{"compound": "V8PtSi7As8", "space_group": "P-4m2", "method": "r²SCAN", "cell volume per atom [Å^3/atom]": 14.5}
{"compound": "Ca6MgO7", "space_group": "R-3", "system": "(3-2-12) surface", "method": "r²SCAN", "ionization potential [eV]": 4.30}
{"compound": "Ta₆C₅", "space_group": "Cmmm, orthorhombic", "method": "r²SCAN", "heat of formation [eV per atom]": -0.64}
{"compound": "Hf₃InN(211) slab", "space_group": "Pm-3m, cubic", "method": "r²SCAN", "surface energy γ [J/m²]": 1.67}
{"compound": "Ga2Te3", "space_group": "Cc", "method": "HSE", "cell volume per atom [Å^3/atom]": 32.2}
{"compound": "Ti₂Ru₅OsAl₄", "space_group": "P-3m1, trigonal", "method": "RPBE", "remark": "−1.19 eV on another face", "ΔE_N (RPBE) [eV]": -0.97}
{"compound": "Mo₃N₃H(0001) slab", "space_group": "P321, trigonal", "system": "alternative termination", "method": "r²SCAN", "surface energy γ [J/m²]": 0.12}
{"compound": "V₂W₁₀N₁₃", "space_group": "I4/mmm, tetragonal", "method": "r²SCAN", "computed band gap E_g [eV]": 0.00}